Within HSE06, a neutral Ir-site vacancy (V_Ir) in HfZrMoIr (F-43m) (32 atoms per supercell) is found to have a DOS within ~0.4 eV of EF of 0.651 states/eV per atom.
Bi at the Ge position (Bi_Ge) (site 1 of 2) in hexagonal Pd2Ge (P-62m) (dopant: Bi, 11.1%) was studied in HSE06, where its DOS within ~0.4 eV of EF equals 0.163 states/eV per atom.
A neutral Ni-site vacancy (V_Ni) (next to 4 Fe, 4 Mn and 4 Ni) in MnFe3Ni4 (P2/m) (32 atoms per supercell) was studied in r²SCAN+rVV10, where its DOS within ~0.4 eV of EF equals 0.596 states/eV per atom, its spin polarization ratio near the Fermi energy equals -51.19 %, its net μ_spin per cell equals 60.28 Bohr magnetons and its highest spin moment of any atom equals 3.676 Bohr magnetons.
Ru at the Ir position (Ru_Ir) in TaIr2Cu (I4/mmm) (1/16 substitution) was studied in r2SCAN, where its DOS within ~0.4 eV of EF equals 0.567 states/eV per atom.
Within LDA, Ba2PdAu3Zn4 (P-4m2) is found to have a DOS within ~0.4 eV of EF of 0.463 states/eV per atom.
Within r2SCAN, a neutral Sr vacancy in SrZnSi (P63/mmc) (24-atom cell) is found to have a DOS within ~0.4 eV of EF of 0.387 states/eV per atom.
I at the Te position (I_Te) (site 2 of 3) in HfZrSeTe3 (Cm) (1/18 substitution) was studied in r²SCAN+D3(BJ)-ATM, where its DOS within ~0.4 eV of EF equals 0.260 states/eV per atom.
IrPd (Fddd) was studied in PBEsol, where its DOS within ~0.4 eV of EF equals 1.135 states/eV per atom, its arithmetic mean of the Voigt and Reuss shear moduli equals 132.9 GPa, its VRH-averaged elastic modulus E equals 347.1 GPa, its Poisson's ratio (Hill) equals 0.306, its longitudinal wave velocity of the polycrystalline aggregate equals 5.213 km/s and its polycrystalline shear wave velocity equals 2.756 km/s.
A neutral W-site vacancy (v_W) (site 3 of 3) in V3W3N4 (P4mm) (40 atoms per supercell) was studied in PBEsol, where its DOS within ~0.4 eV of EF equals 0.507 states/eV per atom.
Ti3WCo2 (P4/mmm) was studied in PBEsol, where its DOS within ~0.4 eV of EF equals 0.940 states/eV per atom.
Within PBEsol, Te at the Cu position (Te_Cu) in T′-lanthanum copper oxide (1/5 substitution) (remark: doubtful: the average over energy may be far from the value at the Fermi level itself, and can even change the other way) is found to have a DOS within ~0.4 eV of EF of 0.186 states/eV per atom.
Cs substituting for Ba (site 2 of 2) in Ba3ScNb2O9 (P-3m1) (1 in 6) was studied in PBEsol, where its DOS within ~0.4 eV of EF equals 0.163 states/eV per atom.
Sb at the Ge position (Sb_Ge) (site 1 of 3) in La2Pt3HfGe4 (C222) (1/12 substitution) was studied in r2SCAN, where its DOS within ~0.4 eV of EF equals 0.340 states/eV per atom.
Within PBEsol, Hg at the Al position (Hg_Al) in β1-Cu3Al (Fm-3m) (1/8 substitution) is found to have a DOS within ~0.4 eV of EF of 0.272 states/eV per atom.
Within PBEsol, a neutral He interstitial in YRuGa5 (P4/mmm) (28-atom cell) is found to have a DOS within ~0.4 eV of EF of 0.322 states/eV per atom.
B2 CaCd (Pm-3m) was studied in PBEsol, where its DOS within ~0.4 eV of EF equals 0.659 states/eV per atom.
Within HSE06, Sc at the Ti position (Sc_Ti) in TiIrRhIn (I-4m2) (1/8 substitution) is found to have a DOS within ~0.4 eV of EF of 0.216 states/eV per atom.
Within rVV10, RuPd2O6 (P-31m) is found to have a DOS within ~0.4 eV of EF of 0.455 states/eV per atom, a spin polarization ratio near the Fermi energy of -74.47 % and a highest spin moment of any atom of 1.211 Bohr magnetons.
A neutral Pd-site vacancy (V_Pd) in BaCa3Pd (Pm-3m) (40 atoms per supercell) was studied in HSE06, where its DOS within ~0.4 eV of EF equals 0.762 states/eV per atom.
A neutral P self-interstitial (P_i) in Zr3Pd4P4 (Immm) (33 atoms per supercell) was studied in r²SCAN+SOC (remark: doubtful: the cell, or its vacuum, may be too small for this result), where its DOS within ~0.4 eV of EF equals 0.359 states/eV per atom.
A neutral Hf-on-Nb antisite in HfNbTe4 (P-3m1) (24-atom cell) was studied in r²SCAN+D3(BJ), where its DOS within ~0.4 eV of EF equals 0.430 states/eV per atom.
Within r2SCAN, ZrTa3Ir4Si4 (Pm) is found to have a DOS within ~0.4 eV of EF of 0.382 states/eV per atom.
Ni7Sn (Fm-3m) was studied in MVS, where its DOS within ~0.4 eV of EF equals 1.106 states/eV per atom, its spin polarization ratio near the Fermi energy equals -70.76 % and its highest spin moment of any atom equals 0.845 Bohr magnetons.
Within r²SCAN+rVV10, Au at the Co position (Au_Co) in hexagonal MnCoGe (P6_3/mmc) (1/12 substitution) is found to have a DOS within ~0.4 eV of EF of 0.450 states/eV per atom, a spin polarization ratio near the Fermi energy of -14.07 % and a highest spin moment of any atom of 3.728 Bohr magnetons.
Sc2NO (C2/c) was studied in HISS, where its DOS within ~0.4 eV of EF equals 0.210 states/eV per atom.
Within vdW-DF-C09, a neutral Se vacancy (site 2 of 2) in TiPt2S2Se4 (P-3m1) (36-atom cell) is found to have a DOS within ~0.4 eV of EF of 0.362 states/eV per atom.
Within AM05, Nb2MnRu3 (P4/mmm) is found to have a DOS within ~0.4 eV of EF of 0.786 states/eV per atom, a spin polarization ratio near the Fermi energy of 12.56 % and a highest spin moment of any atom of 3.492 Bohr magnetons.
S at the P position (S_P) in Ti4CP2N (P-3m1) (1/8 substitution) was studied in PBEsol, where its DOS within ~0.4 eV of EF equals 0.400 states/eV per atom.
Within HSE06, Hg at the Au position (Hg_Au) in AuAg3 (Pnma) (1/8 substitution) is found to have a DOS within ~0.4 eV of EF of 0.227 states/eV per atom.
Within r²SCAN+D3(BJ), GaB4P5 (R3m) is found to have a DOS within ~0.4 eV of EF of 0.078 states/eV per atom.
Within PBEsol, a neutral Rh-site vacancy (V_Rh) (site 2 of 3) in Rh5Pt2 (I4/mmm) (35 atoms per supercell) is found to have a DOS within ~0.4 eV of EF of 1.384 states/eV per atom.
Within LDA, In3Se4 (P-43m) is found to have a DOS within ~0.4 eV of EF of 0.363 states/eV per atom, an arithmetic mean of the Voigt and Reuss shear moduli of 5.98 GPa, a VRH-averaged elastic modulus E of 16.72 GPa, a C11 of 32.70 GPa, a C12 of 25.18 GPa and a C44 of 8.15 GPa.